Computed values

MgZn3S2Se2 in Pmm2; HSE12s; incompressibility 65 GPa
Li2BeSn in F-43m; GGA-PBEsol; incompressibility 53 GPa